ordered In0.2Ga0.8Sb (Imm2, orthorhombic)
functional: HSE06
calculated VBM–CBM gap: 0.59 eV

Cs4Ag2AsSb (Amm2, orthorhombic)
functional: PBEsol
remark: doubtful
average electron effective mass: 0.43 m_e

intermetallic WPt4 (I4/m, tetragonal)
functional: PBEsol
DOS near E_F (about ±0.2 eV): 0.852 states/eV per atom
Voigt–Reuss–Hill shear modulus: 125.6 GPa
isotropic Young's modulus in the Voigt–Reuss–Hill (VRH) scheme: 331.7 GPa
elastic constant C11: 451.0 GPa
elastic constant C12: 222.2 GPa
elastic constant C13: 246.7 GPa

Ga4Al4P5As3 (Pmm2), at 8 GPa
functional: PBEsol+D3(BJ)
remark: doubtful
optical extinction coefficient at a wavelength of 193 nm: 2.911

tetragonal strontium stannate, -2.4% strain applied along the [110] axis
functional: PBEsol
median optical transition energy E_med: 8.430 eV
energy relative to the unstrained structure: 5.602 meV/atom
uniaxial stress σ (positive in tension): -5.514 GPa

intermetallic Ru3Co4Sn2 (P-3m1, trigonal)
functional: OFR2
remark: not the ground state
DOS near E_F (about ±0.2 eV): 1.172 states/eV per atom
spin polarisation of the electronic states near the Fermi level: -18.66 %
maximum spin magnetic moment on a single atom: 1.536 μB

KNaSrCaI6 (R3), +2% uniaxial strain along [11-20]
functional: r2SCAN
cell volume per atom: 44.2 Å^3/atom

KBaP (potassium barium phosphide) (F-43m, cubic)
functional: CAM-B3LYP
calculated VBM–CBM gap: 4.25 eV

intermetallic BaSr2Ca3 (P4/mmm, tetragonal), +2% biaxial strain in (100), no Poisson relaxation
functional: HSE06
calculated VBM–CBM gap: 0.00 eV

Ca8Co (Fm-3m), +1.5% uniaxial strain along [110]
functional: r2SCAN+rVV10
remark: doubtful
DOS near E_F (about ±0.2 eV): 0.756 states/eV per atom

FeF3 (iron(III) fluoride) (Pm-3m, cubic), 90° spin-spiral state
functional: PBEsol
net magnetization: 0.00 μB/atom

PbNiC2O6 (R-3m, rhombohedral), at a pressure of 2.5 GPa
functional: PBEsol+U
calculated VBM–CBM gap: 2.55 eV

PuTe (plutonium monotelluride) (Pm-3m, cubic)
functional: SevenNet-0 (machine-learned potential)
ΔH_f: -1.22 eV atom⁻¹

BiGa2FeO6 (bismuth gallium iron oxide) (R3, rhombohedral)
functional: HSE06
remark: not the ground state
ΔH_f: -1.57 eV atom⁻¹

intermetallic PdAu5Cu4 (Cmmm, orthorhombic)
functional: HSEsol
calculated VBM–CBM gap: 0.00 eV

intermetallic ZrNb2Pt (Ama2, orthorhombic)
functional: PBEsol
cell volume per atom: 17.7 Å^3/atom

intermetallic WCo5 (Cmmm, orthorhombic), fixed MnCo5 cell
functional: PBEsol
average nearest-neighbour interatomic distance: 2.417 Å
⟨d⟩ from the W site to its 12 NNs: 2.479 Å

intermetallic Cu2MnSn (Fm-3m, cubic), parallel (FM) spin order
functional: HSE06
maximum spin magnetic moment on a single atom: 4.173 μB
lab value: Cu2MnSn (Heusler, Fm-3m): ordered moment 4.1 μB (for Mn)

In5AlAs4Sb2 (Pmm2, orthorhombic), applied [010]–[100] shear of +5.4%
functional: PBEsol
calculated VBM–CBM gap: 0.00 eV

intermetallic Ni2Au3CuSn6 (P-31m, trigonal), P-31m ordering, 67% unlike pairs
functional: r2SCAN
cell volume per atom: 19.9 Å^3/atom

intermetallic MgSr (Pm-3m, cubic)
functional: TPSS
cell volume per atom: 36.4 Å^3/atom

Rb2LiAuH6 (rubidium lithium gold hydride) (I4/mmm, tetragonal), +1% [100] uniaxial strain, lateral dimensions fixed
functional: r2SCAN
remark: doubtful
reciprocal of the direction-averaged inverse hole effective mass: 0.886 m_e

Cu2MgCl4 (copper magnesium chloride) (I-42m, tetragonal)
functional: PBEsol
ΔH_f: -1.01 eV atom⁻¹

UAuSb2 (P4/nmm)
functional: PET-OMat-S (machine-learned potential)
remark: not the ground state
cell volume per atom: 23.9 Å^3/atom

NaAlSTe (I2_12_12_1, orthorhombic)
functional: PBEsol
average electron effective mass: 0.24 m_e

Li9NS3 (Pm-3m, cubic)
functional: HSEsol
calculated VBM–CBM gap: 3.41 eV

CaZrSeO6 (P312), +0.8% biaxial strain in the (11-20) plane
functional: HSE06
cell volume per atom: 13.0 Å^3/atom

NbZrGe2O8 (P-42m, tetragonal)
functional: revTPSS
DOS near E_F (about ±0.4 eV): 0.149 states/eV per atom

CdZrO3 (cadmium zirconate) (R-3, rhombohedral)
functional: MACE-MPA-0 (machine-learned potential)
wavenumber of the lowest-lying optical phonon at the Brillouin zone centre (negative if imaginary): 102.4 1/cm

FrAgCu2S2 (francium silver copper sulfide) (C2/m, monoclinic)
functional: BEEF-vdW
ΔH_f: -0.57 eV atom⁻¹

intermetallic Co6Pd2FeNi (Amm2, orthorhombic)
functional: PBEsol
ΔH_f: 0.06 eV atom⁻¹

RePdO4 (rhenium palladium oxide) (P2_1/c, monoclinic)
functional: PBEsol
ΔH_f: -1.11 eV atom⁻¹